{"compound": "amorphous InGaZnO₄ with a low mass density of 5.53 g cm⁻³", "system": "O atom (bonded to 3 In and 1 Zn; to 3 In without the defect; 3.51 Å from the defect) at interstitial H (charge +1; as a hydroxyl; nearest metals Zn at 2.6 Å, In at 2.7 Å, In at 2.8 Å, Ga at 3.2 Å and Ga at 3.2 Å)", "method": "r2SCAN", "remark": "not checked against measurements; a learned potential made the glass; includes a lasting rearrangement of the glass; without the cell's charged background, about 0.2 eV higher per unit of positive charge; with the core hole its sign may differ", "O 1s BE shift (initial state only) vs. mean O BE of the defect-free film [eV]": 0.31, "O 1s binding energy shift in the initial-state approximation, relative to the same atom without the defect [eV]": 0.93}